First-principles data

Task: estimate the vdW-DF-C09 result for MnAu$_{4}$Ag in P4/mmm, no. 123 (remark: not the ground state).
Answer: net spin moment 0.71 Bohr magnetons per atom

Task: estimate the DFT-PBEsol result for CsCl-type NiMn.
Answer: net spin moment 2.15 Bohr magnetons per atom

Q: What does DFT-HSE06 give for a slab model of the (110) surface of FeCo$_{5}$Al$_{4}$ (thickness ~8 Å, Sn replacing the outermost Al atoms)?
A: The net spin moment is 0.90 Bohr magnetons per atom.

Q: What does DFT-HSE06 give for a (110)-oriented NiAsO$_{4}$ surface in I4$_{1}$md, no. 109 (t$_{film}$ = 13.2 Å)?
A: The net spin moment is 0.17 Bohr magnetons per atom.

Q: What does DFT-PBEsol give for Fe4GaAl5 in P4/mmm?
A: The net spin moment is 0.13 Bohr magnetons per atom.

Task: estimate the optPBE-vdW result for a (110)-oriented FeCoNi surface in P4/mmm, no. 123 (t$_{film}$ = 3.5 Å).
Answer: net spin moment 1.80 Bohr magnetons per atom

Task: estimate the DFT-PBEsol result for a (001)-oriented MnAu$_{6}$Ag$_{2}$ surface in C2/m, no. 12 (t$_{film}$ = 16.4 Å).
Answer: net spin moment 0.48 Bohr magnetons per atom

Task: estimate the DFT-r2SCAN result for a (10$\bar{1}$0)-oriented Mn$_{2}$Ge surface in P$\bar{6}$2m, no. 189 (t$_{film}$ = 5.6 Å).
Answer: net spin moment 2.56 Bohr magnetons per atom

Q: What does r2SCAN+rVV10 give for a (11$\bar{2}$0)-oriented SrCoAsO$_{6}$ surface in P312, no. 149 (t$_{film}$ = 7.3 Å)?
A: The net spin moment is 0.22 Bohr magnetons per atom.

Task: estimate the DFT-r2SCAN result for Fe$_{2}$Ga in P2$_{1}$/m, no. 11.
Answer: net spin moment 1.71 Bohr magnetons per atom

Task: estimate the DFT-PBEsol result for a (100)-oriented NpOS surface in P4/nmm, no. 129 (t$_{film}$ = 3.7 Å).
Answer: net spin moment 1.00 Bohr magnetons per atom

Q: What does DFT-r2SCAN give for Fe$_{2}$SN$_{3}$ in Pm, no. 6 (remark: doubtful: the cell isn't fully relaxed)?
A: The net spin moment is 0.36 Bohr magnetons per atom.